Ag6ZnSn2 in #71 was studied in r2SCAN meta-GGA, where its V/N equals 19.4 Å³ per atom. Zr2AsN in #123 was studied in DFT (PBEsol), where its V/N equals 16.1 Å³ per atom.